First-principles data

According to transition-state theory on r2SCAN+rVV10, the reaction Si-Si + H2O → Si-OH + H-Si of one molecule with one Si-Si bond in silicon (amorphous, hydrogenated, 10 at.% H, cell formula H₁₂Si₁₀₈) (at one 2.45 Å bond picked for a low transition state, with the attacked Si bonded to 1 H and 3 Si, and the leaving Si to 4 Si at angles of 109°, 119° and 122° to the bond) (remark: not checked against measurements; a learned potential made the glass; some cells of the glass have a lower form; may be several orders of magnitude too high; no tunnelling or back reaction) has a base-10 logarithm of the per-bond reaction rate in s⁻¹ under equilibrium with the gas phase (p = 1 bar, T = 25 °C) of -7.4.